At the PET-OMat-S (machine-learned potential) level, Zr$_{6}$CuTe$_{2}$(10$\bar{1}$0) surface [P$\bar{6}$2m, No. 189] (19.7 Å film) shows a specific surface energy of 1.1 J/m^2.
At the GGA-PBEsol level, ScBi$_{3}$S$_{6}$(010) surface [P2$_{1}$/m, No. 11] (7.7 Å film) shows a specific surface energy of 0.4 J/m^2.
At the r2SCAN meta-GGA level, Fe$_{2}$GeSi(110) surface [P4/mmm, No. 123] (7.9 Å film) shows a specific surface energy of 1.4 J/m^2.
At the SevenNet-l3i5 (machine-learned potential) level, the (010) surface of Ag2Au2AsF [Fdd2] (10.7 Å film) shows a specific surface energy of 0.0 J/m^2.
At the r2SCAN meta-GGA level, TaPt$_{2}$Se$_{3}$Te$_{3}$(010) surface [Cm, No. 8] (5.8 Å film) shows a specific surface energy of 0.5 J/m^2.
According to MACE-MPA-0 (machine-learned potential), FeCoNi(110) surface [P4/mmm, No. 123] (5.2 Å film) has a specific surface energy of 2.4 J/m^2.
According to r2SCAN meta-GGA, SrAu$_{6}$Si(10$\bar{1}$0) surface [R$\bar{3}$m, No. 166] (7.7 Å film) has a specific surface energy of 0.6 J/m^2.
At the GGA-PBEsol level, the (010) surface of Ga2AlAsSe3 [Cm] (9.7 Å film) (remark: doubtful: the cell's symmetry or starting geometry may have kept it from a lower structure) shows a specific surface energy of 0.5 J/m^2.
According to WC, the (101) surface of Ta6Mo [I4/mmm] (9.6 Å film) (remark: doubtful: it includes the strain energy of another functional's geometry) has a specific surface energy of 3.2 J/m^2.
According to r2SCAN meta-GGA, Ba$_{2}$Ta$_{2}$O$_{7}$(110) surface [C2/m, No. 12] (18.6 Å film) has a specific surface energy of 0.5 J/m^2.
According to GGA-PBEsol, CdSnGe$_{2}$O$_{6}$(010) surface [C2/c, No. 15] (10.0 Å film) has a specific surface energy of 0.4 J/m^2.
According to HSE06 hybrid DFT, CaZnSn(10$\bar{1}$0) surface [P6$_{3}$mc, No. 186] (12.0 Å film) (remark: doubtful: it includes the strain energy of another functional's geometry) has a specific surface energy of 1.2 J/m^2.